As2 Hg1 K2 Na2 [R-3m]
functional: DFT (LDA)
min. optical phonon freq. at Γ (imag. as negative): 29.73 1/cm

ordered Na0.5Li1.5BF5 [C2/m], +0.5% (001) biaxial strain
functional: evGW0@r2SCAN
calculated smallest valence-to-conduction band gap at the same k-point: 12.68 eV

ordered GaAs0.8P0.2 [Imm2]
functional: DFT (r2SCAN)
mass density: 5.077 g/cm3
average nearest-neighbor distance: 2.417 Å
lattice constant a: 3.979 Å
b-axis lattice constant: 19.88 Å
c-axis length: 5.618 Å
⟨d⟩ from the P site to its 4 NNs: 2.382 Å

scheelite-type strontium tungstate, uniaxially strained by -1.6% along [110]
functional: hybrid DFT (HSE06)
calculated VBM–CBM gap: 6.05 eV